Simulation summary

With DFT-PBEsol, we obtain for a neutral C interstitial in TiVW4N6 in Pm (24-atom cell, from the pure elements) a formation enthalpy of 5.42 eV.